First-principles data

formula; system; functional; remark; bond length O-Si [Å]; bond length O-Hf (to the adsorbate) [Å]
α-cristobalite SiO2(101) with 4.9 single silanols per nm²; "surface O atom (bonded to Si, and to Hf of the adsorbate; 0.3 Å below the adsorbate-free surface's top heavy atom) beside the adsorbed product of the step O-Hf(NEtMe)3* + NH3 → O-Hf(NH2)(NEtMe)2* + HNEtMe (earlier: Hf(NEtMe)4 binds at O-H and loses NEtMe as HNEtMe), coverage 0.61 per nm²"; r2SCAN+rVV10; the product may have lower forms; 1.59; 1.98